[r2SCAN+rVV10] Mg₂Te₃Zn (space group Pnnm, No. 58): bulk modulus = 40 GPa
[r²SCAN] Al₁₃Hf₂NaSiTa₂ (space group P4/nmm, No. 129): shear modulus = 83 GPa, Young's modulus = 195 GPa
[RPBE] Sc4Ir3Sn (space group P4/mmm), (112) surface: adsorption energy of whole N2 in RPBE = -0.26 eV
[r²SCAN] GeY (space group Pnma, No. 62): formation energy = -0.97 eV per atom
[r²SCAN] Ca₃HfO₇Zr (space group P2₁, No. 4): static dielectric constant = 22.3
[PBEsol, with faces that a learned potential relaxed and DFT didn't] Ba₂NbO₆Y (space group Fm-3m, No. 225): formation energy of a 5 nm particle, from slabs that a learned potential relaxed and DFT didn't = -3.028 eV per atom
[r2SCAN+rVV10] Ta8Mo4SbSe23 (space group Cm): density = 8.05 g/cm³, energy above competing phases = 21 meV/atom, cohesive energy = 5.15 eV/atom, states at Fermi level = 0.31 per eV per atom
[r2SCAN+rVV10] Ga3Mo2S7 (space group P-6), (0001) surface: semilocal ionisation energy = 5.72 eV, semilocal electron affinity = 4.20 eV
[r²SCAN] Cu₃KSe₂ (space group P-3m1, No. 164): magnetic moment = 0.00 μB per atom
[HSE] HfMgO₃ (space group R-3, No. 148): calculated least direct gap = 6.77 eV, calculated band gap with spin-orbit coupling = 6.72 eV
[r²SCAN] BBe₆N₄ (space group P-3m1, No. 164): volume = 6.9 Å³ per atom
[r²SCAN] L12 Pd₃Sn (space group Pm-3m, No. 221): density = 11.35 g/cm³, energy above competing phases = -41 meV/atom, cohesive energy = 4.39 eV/atom, states at Fermi level = 0.21 per eV per atom